DFT results

extra F atom at the dangling bond of a C atom bound to three Si atoms near the interface in model 3 of SiO2 on the (0001) and (000-1) faces of 4H-SiC, distance from interface 2 0.9 Å, within 4H-SiC, (000-1) C-face in contact with SiO2 by HISS (remark: one site in one model; shallow levels aren't counted; a lower structure may be missing) => charge state of lowest formation energy for E_F from E_v to E_c of 4H-SiC 0.00 e